Task: estimate the PBEsol result for Zr4Mo [C2/m].
Answer: bulk elastic modulus 109 GPa

Q: What does PBEsol give for rhombohedral MnHfBr<sub>6</sub> [R-3]?
A: The bulk elastic modulus is 23 GPa.

Task: estimate the rVV10 result for HfSn2S2Se4 [P3m1].
Answer: bulk elastic modulus 36 GPa

Q: What does r2SCAN give for rhombohedral SrCdSn<sub>2</sub>O<sub>6</sub> [R3]?
A: The bulk elastic modulus is 134 GPa.

Q: What does PET-OMAD-S (machine-learned potential) give for monoclinic NiAs<sub>2</sub> [C2/c]?
A: The bulk elastic modulus is 83 GPa.

Task: estimate the PBEsol result for AgGaSeTe [Cc].
Answer: bulk elastic modulus 54 GPa

Task: estimate the HSE06 result for tetragonal MgYZn<sub>2</sub>Ga [I-4m2].
Answer: bulk elastic modulus 67 GPa

Q: What does PET-OMat-S (machine-learned potential) give for monoclinic HfPbGe<sub>2</sub>O<sub>8</sub> [P2/m]?
A: The bulk elastic modulus is 175 GPa.

Task: estimate the PET-OMat-S (machine-learned potential) result for rhombohedral FePtF<sub>6</sub> [R-3].
Answer: bulk elastic modulus 32 GPa

Q: What does HSE06 give for trigonal Y<sub>2</sub>HfP<sub>3</sub> [P-3m1]?
A: The bulk elastic modulus is 110 GPa.

Task: estimate the PBEsol result for monoclinic LaY<sub>2</sub>Tl<sub>3</sub>S<sub>3</sub>TeSe<sub>2</sub> [Cm].
Answer: bulk elastic modulus 41 GPa

Task: estimate the r2SCAN result for ScInW2N6 [Pm].
Answer: bulk elastic modulus 118 GPa

Q: What does PBEsol give for monoclinic AgHg<sub>2</sub>InSe<sub>3</sub>S [Cm]?
A: The bulk elastic modulus is 54 GPa.

Q: What does SevenNet-0 (machine-learned potential) give for orthorhombic Rb<sub>2</sub>PdF<sub>3</sub>Br [Amm2]?
A: The bulk elastic modulus is 17 GPa.

Q: What does PBEsol give for cubic ZrPd<sub>2</sub>Cd [Fm-3m]?
A: The bulk elastic modulus is 154 GPa.

Task: estimate the PBEsol result for trigonal MgZn<sub>2</sub>O<sub>3</sub> [P3m1].
Answer: bulk elastic modulus 137 GPa